Computed values

- CuAu-type NaBi: r²SCAN formation enthalpy -0.39 eV per atom [experiment: formation enthalpy -15.6 kcal/mol (298 K)]
- Na2Ta2O5F2 (Ima2, orthorhombic): r²SCAN formation enthalpy -3.05 eV per atom
- NbO2(OCN) (Pc, monoclinic): rev-vdW-DF2 formation enthalpy -1.61 eV per atom
- K2SnSe3 (Cmce, orthorhombic): r²SCAN+rVV10 formation enthalpy -1.05 eV per atom
- RbNaO (P4/nmm, tetragonal): r²SCAN+rVV10 formation enthalpy -1.28 eV per atom
- CaLaMg2 (P4/mmm): r²SCAN formation enthalpy -0.09 eV per atom
- Li2AgSi2 (I41/amd, tetragonal): r²SCAN formation enthalpy -0.15 eV per atom
- Zr2RhCu (Fm-3m, cubic): r²SCAN formation enthalpy -0.45 eV per atom